First-principles data

Calculations on Bᵢ[0] in La₈SnSb₃Te₄ (space group No. 166) (calculated in a cell of 32 atoms) with DFT-r2SCAN yield a max. displacement of host atoms of 0.321 Å. With DFT-r2SCAN, we obtain for a neutral In interstitial in SrLa5In6 (space group Immm) (24-atom cell) a max. displacement of host atoms of 1.202 Å. Calculations on Arᵢ[0] in Pb₂GeBr₆ (space group No. 162) (calculated in a cell of 27 atoms) with r2SCAN+rVV10 yield a max. displacement of host atoms of 0.273 Å. With rVV10, we obtain for V_Au[0] in silver gold sulfide (AgAuS) (space group No. 11) (calculated in a cell of 36 atoms) a max. displacement of host atoms of 0.311 Å. With DFT-r2SCAN, we obtain for Hᵢ[0] in scandium bismuth selenide (Sc₄BiSe₃) (space group No. 47) (calculated in a cell of 32 atoms) a max. displacement of host atoms of 0.292 Å. Calculations on a neutral Sb interstitial in BaSrBiSbO6 (space group R3) (30-atom cell) with DFT-r2SCAN yield a max. displacement of host atoms of 1.779 Å. Calculations on Sbᵢ[0] in Sb₂SeTe₂ (space group No. 2) (calculated in a cell of 30 atoms) with rev-vdW-DF2 yield a max. displacement of host atoms of 1.058 Å. Calculations on Nᵢ[0] in Ti₅In₃ intermetallic (space group No. 193) (calculated in a cell of 32 atoms) with DFT-r2SCAN yield a max. displacement of host atoms of 0.127 Å.